Computed values

- monoclinic PdTe10Ti5 (No. 8): r2SCAN calculated density 5.84 g/cm3, cohesive energy 3.90 eV atom⁻¹, DOS at the Fermi level 0.366 per eV per atom
- orthorhombic Fe14In4Mn4Sc3Sn14 (No. 38): r2SCAN calculated density 7.95 g/cm3, DOS at the Fermi level 0.40 per eV per atom
- tetragonal BaCuLiO5Sc2Sr2Te2 (No. 119): r2SCAN calculated density 5.40 g/cm3, signed distance to the hull of all other phases (positive above) 39 meV atom⁻¹, cohesive energy 5.40 eV atom⁻¹
- In7AsP6 (R3): r²SCAN+rVV10 calculated density 4.89 g/cm3, signed distance to the hull of all other phases (positive above) 1 meV atom⁻¹, cohesive energy 3.41 eV atom⁻¹